First-principles data

[PBEsol on r²SCAN geometries] bare Si(100), with buckled dimers (p(2×2)), one impact of a neutral 25 eV H atom, incident along the normal, aimed at a point 0.1 Å from the highest Si atom, on a line that passes 0.10 Å from Si at the top and 1.82 Å from Si 1.4 Å below the top, slab at 0 K, at the moment of the greatest force on the projectile (remark: not checked against measurements; the pseudopotentials make the closest collision's repulsion too low; one trajectory, not a mean): potential energy referenced to the undisturbed surface and a distant projectile = 23.79 eV
[PBEsol on r²SCAN geometries] bare Pt(111) surface, one impact of a neutral 14.3 eV Xe atom, polar angle of incidence 45°, impact parameters of 1.71 Å and 0.47 Å with respect to two first-layer Pt atoms, surface temperature 0 K, evaluated when the force on the projectile peaks (remark: not checked against measurements; one trajectory, not a mean): potential energy referenced to the undisturbed surface and a distant projectile = 4.15 eV
[RPBE on r²SCAN geometries] bare Cu(111) surface, one impact of a neutral 75 eV Ar atom, perpendicular incidence, nominal impact point 0.1 Å from the topmost Cu, incidence axis 0.10 Å from Cu in the top layer and 1.36 Å from Cu 2.1 Å below that layer, T_s = 0 K, evaluated at the projectile's force maximum (remark: not checked against measurements; the pseudopotentials make the closest collision's repulsion too high; one trajectory, not a mean): potential energy referenced to the undisturbed surface and a distant projectile = 47.78 eV
[RPBE on r²SCAN geometries] bare W(100) surface, one impact of a neutral 8 eV He atom, incident along the normal, on a line that passes 0.35 Å from W 1.5 Å below the top and 1.87 Å from W 3.1 Å below the top, slab at 0 K, at the moment of the greatest force on the projectile (remark: not checked against measurements; one trajectory, not a mean): potential energy referenced to the undisturbed surface and a distant projectile = 7.55 eV